monoclinic β polymorph of Ga₂O₃ (C2/m) with Ga-site Si doping (site fraction 4.17%, dopant density 1.6×10²¹/cm³), periodic array of neutral dopants, site beside 4 O, at the undoped r2SCAN lattice, site symmetry m, no spin-orbit coupling by TASK on r2SCAN geometries (remark: the same calculation in HSE06 missed its lab check) -> theoretical doping-induced band gap change between the host-like band edges -0.042 eV
beta-silicon nitride, Zn_Si defect, charge -1, spin 1/2, about Cs symmetry, nucleus: Si with 4 N at 1.72 to 1.74 Å, 1.74 Å from the atom with the most spin, mean of 2 alike by DD-PBE0 on HSE06 geometries -> spin-up minus spin-down electron count in the atom's Voronoi cell 0.005 electrons
a free-standing (110) film of 10 cation layers cut from rock salt (Fm-3m) MgO, 2×2 cell, with 7 H2O taken up on each face per 50 Å² cell by r2SCAN+rVV10 (remark: this method missed its lab check) -> specific surface energy (mean of both faces, relative to the crystal and free H2O at 0 K) -1.20 J m-2, adsorption energy per H₂O relative to the bare film (negative if favorable) -1.726 eV
Hf₀.₅Zr₀.₅O₂ (polar orthorhombic, Pca2_1) co-doped with Al on 3.12% and Sc on 3.12% of cation sites, with charge-compensating vacancies on 1.56% of the O sublattice, stress-free, one quasi-random Hf15Zr15AlScO63 cell by DFT (LDA) (remark: not checked against measurements) -> a-axis lattice parameter 5.189 Å, b lattice parameter 4.994 Å, c 5.021 Å
H_i close to the Si(001)–Si₄O₅N₂ boundary, 0.1 Å into the Si from interface 1, bonded to 1 N at charge +1, bonded to 1 Si at charge -1, Fermi level at the VBM of Si, against H2 molecules by HISS (remark: one site in one model; not checked against measurements) -> defect formation energy in charge state +1 -0.42 eV, defect formation energy in charge state 0 1.12 eV, defect formation energy in charge state -1 2.26 eV
single Zr atom on freestanding pristine monolayer PtS₂ in the 1T phase by r2SCAN+rVV10 (remark: not checked against measurements) -> penetration barrier through the sheet from the most stable site 2.95 eV
Cl substituting for Co at the Σ11 (113)[1-10] symmetric tilt grain boundary in fluorite CoSi2, substituting on the most open Co site, one solute atom per 0.94 nm² by DFT (r2SCAN) (remark: not checked against measurements; the solute relaxes over 1 Å off that site) -> E_seg relative to a substitutional site in bulk CoSi₂ (negative if bound) -0.84 eV
diamond cubic Si in Fd-3m, interstitial C, charge +1, spin 1/2, about C2v symmetry, nucleus: Si with 4 Si at 2.34 to 2.36 Å, 5.32 Å from the atom with the most spin, mean of 4 alike by hybrid DFT (HSE06) (remark: the isotropic part lacks core polarization) -> ²⁹Si A-tensor principal component of least magnitude -6.28 MHz, ²⁹Si hyperfine parameter A2 (principal values ordered by magnitude) -6.62 MHz, largest-magnitude principal component of A(²⁹Si) -10.7 MHz
self-trapped holes (a peroxide at charge +2) in amorphous In-Zn oxide (In:Zn = 1:1), on atoms within a few Å of an O site at the top of the valence band, originally bonded to Zn at 1.90 Å, Zn at 1.92 Å, In at 2.13 Å by HISS (remark: a learned potential made the glass; not checked against measurements, and a related check on crystals missed; a single hole may be bound too weakly; one site in one model; includes a lasting rearrangement of the glass) -> U_eff -1.13 eV
neutral Be atom interacting with a neutral O atom in vacuum, lowest electronic state found, head-on collision, by centre-of-mass energy by scalar-relativistic r2SCAN (remark: not checked against measurements) -> minimum interatomic separation R_min in a collision at 1 eV 0.987 Å, minimum interatomic separation R_min in a collision at 3 eV 0.950 Å, minimum interatomic separation R_min in a collision at 10 eV 0.862 Å, minimum interatomic separation R_min in a collision at 30 eV 0.724 Å, minimum interatomic separation R_min in a collision at 100 eV 0.500 Å, minimum interatomic separation R_min in a collision at 300 eV 0.3168 Å
perovskite-structured SrTiO₃, (110) film at 0% biaxial strain, space group R3c, pseudocubic axes a ≤ b by DFT (PBEsol) (remark: the same calculation in r2SCAN+rVV10 missed its lab check; functionals disagree on how polar it is; the cell is polar, so this may be a frozen ferroelectric's response; its symmetry isn't settled; r2SCAN+rVV10 missed a lab check of how strain shifts anatase's soft mode; omits the quantum motion that keeps real SrTiO3 non-polar) -> wavenumber of the soft transverse optical phonon polarised along a 27 cm-1, soft-mode frequency along the b axis 23 cm-1, frequency of the soft mode polarized along c 23 cm-1, relative contribution of the soft mode to the lattice dielectric constant along a 0.23, proportion of the ionic dielectric response along b arising from the soft phonon 0.13, soft-mode fraction of the ionic dielectric constant along c 0.42
a free-standing (10-10) film of 6 cation layers cut from wurtzite (P63mc) ZnO, 2×1 cell, with 5 H2O taken up on each face per 34 Å² cell by r2SCAN on r2SCAN+rVV10 geometries (remark: the same calculation in r2SCAN+rVV10 missed its lab check) -> specific surface energy (mean of both faces, relative to the crystal and free H2O at 0 K) -1.09 J m-2, adsorption energy per H₂O relative to the bare film (negative if favorable) -0.928 eV
non-crystalline InGaZnO₄ formed by cooling at 270 kelvin per picosecond, O atom (bonded to 3 In and 1 Ga; 2.89 Å from the defect) at an O vacancy holding one H (charge -1; as H on metal; the missing O was bonded to 2 In, 1 Ga and 1 Zn; nearest metals Ga at 1.8 Å, Zn at 1.9 Å, In at 2.3 Å, In at 3.5 Å and In at 3.6 Å) by DFT (r2SCAN) (remark: such values missed their lab check; a learned potential made the glass; metals trap two of the electrons, and in HSE06 such forms are almost never as stable as charge +1; includes a lasting rearrangement of the glass) -> ¹⁷O quadrupolar coupling constant C_Q 1.79 MHz, asymmetry parameter η of the electric field gradient tensor 0.50
solid Ga(PEt3)Cl3, molecular crystal, space group P21/c, 4 formula units per primitive cell by r2SCAN-D4//rev-vdW-DF2 (remark: the same calculation in rev-vdW-DF2 missed its lab check on differences between like compounds) -> sublimation energy excluding zero-point and thermal contributions 116.0 kJ mol⁻¹, molar enthalpy of sublimation at T = 298 K, taken as the electronic sublimation energy minus 2RT 111.1 kJ mol⁻¹, change in D4 dispersion energy on sublimation (static, gas minus crystal) 52.9 kJ mol⁻¹
perovskite CaTiO₃ with 1 V_Ca + 1 V_O per 8 f.u., lowest arrangement found, stress-free, space group P1, pseudocubic axes a ≤ b ≤ c by PBEsol on r2SCAN+rVV10 geometries (remark: not checked against measurements; functionals give different space groups) -> mean O Born charge Z* parallel to a -2.99 e, average O Born charge Z* parallel to b -2.95 e, mean Born effective charge Z*cc of O -2.84 e
Cl in place of one Si atom 0.6 Å below the Si-terminated hexagonal MoSi2(10-11) surface, Cl relaxes off the site by r2SCAN+rVV10 on rescaled rev-vdW-DF2 geometries (remark: the same calculation in rev-vdW-DF2 missed its lab check on pure metals) -> reaction energy for substituting Cl for Si, consuming HCl(g) and yielding ½ H₂(g) and Si(s) -0.29 eV, energy of the impurity at this site relative to the same kind of site 4.5 Å deep (negative means more stable here) -4.80 eV
Sc₃P in Pnma, r2SCAN structure, axes c < a < b by LAK -> ρλ along the a axis at constant λ 82.0 ×10⁻¹⁶ Ω m², resistivity–mean free path product for transport along b, constant-λ approximation 42.1 ×10⁻¹⁶ Ω m², resistivity–mean free path product for transport along c, constant-λ approximation 89.6 ×10⁻¹⁶ Ω m², resistivity-mean free path product ρλ in the constant-λ approximation (from the orientationally averaged conductivity) 63.6 ×10⁻¹⁶ Ω m²
reaction AlF(NH₂)₂(g) + e⁻ → AlF(NH₂)⁺(g) + NH₂(g) + 2e⁻ by ωB97M-V//ωB97X-D3(BJ) (remark: not checked against measurements) -> thermochemical onset at 0 K 12.15 eV
bare W(110) surface, reaction HfCp(NMe2)3 → Hf(C5H5)(NMe2)2* + NMe2* (HfCp(NMe2)3 = (cyclopentadienyl)tris(dimethylamido)hafnium) at a full inhibitor layer of C6H6 (bound by C6H6 → C6H5* + ½ H2; 2.7 per nm²), 1.48 nm² cell by optB88-vdW//r2SCAN+rVV10 (remark: not checked against measurements; from a constrained structure, not a true saddle; the inhibitors move aside, over an unknown barrier) -> transition-state energy relative to the separated reactants 1.98 eV, activation barrier relative to the adsorbed state 3.04 eV, ΔE‡ shift of the TS level by the inhibitor (inhibited − uninhibited, best site on each) 4.22 eV
nickel monoaluminide in Pm-3m, W_Ni defect by LAK + defect scattering theory (remark: not checked against measurements) -> dilute-limit defect resistivity per at.% 14.4 μΩ cm per at.%
α-quartz silica in P3₂21, C_Si–S_O pair, charge 0, atom: C with 3 O at 1.38 to 1.40 Å and 1 S at 1.86 Å, part of the defect by DFT (r2SCAN) -> ground-state Bader charge of C 1.75 e
bixbyite indium oxide in Ia-3, V_O defect, charge 0, atom: In with 5 O at 2.12 to 2.24 Å, 2.1 Å from the defect by DFT (r2SCAN) (remark: this charge is never the stable one in HSE06; the vacancy's electrons may be shared out unevenly) -> ground-state Bader charge of In 1.52 e, In Bader charge variation ΔQ with respect to the perfect lattice -0.41 e
nickel monosilicide in Pnma, zinc diffusing by the vacancy mechanism, on Si's site, paired with a vacancy of Si, axes b < a < c by optB86b-vdW on r2SCAN geometries (remark: the same calculation in r2SCAN missed its lab check) -> Q at fixed vacancy concentration 1.45 eV
In-terminated InP(001)/HfO₂ heterostructure, Hf atom (bonded to 6 O at 2.01 to 2.25 Å; 1.8 Å into the amorphous HfO2 from the interface) in a stack by HSE06 ΔSCF (remark: atoms' shifts narrowly missed their lab check; one small model of the interface; the frozen core made Hf's shifts 21% too large in test molecules) -> Hf 4f BE shift (reference: mean peak position inside the amorphous HfO₂ film) 0.02 eV